When Ta_{Nb} (site 1 of 3) in WNb₃Si₂C₆ (space group P3m1) (on 1 of 9 sublattice sites) is calculated with MACE-MPA-0 (machine-learned potential), the ΔE_sub is -0.11 eV.